Computed values

Compound, Symmetry, System, Functional, Substitution energy E_sub [eV]
Hf2ZrTiN4, R-3m, "Mo substituting for Hf, 1 in 8", DFT-PBEsol, 2.98
VHf2TaC4, R-3m, "Nb substituting for Hf, 1 in 8", r²SCAN+SOC, 0.91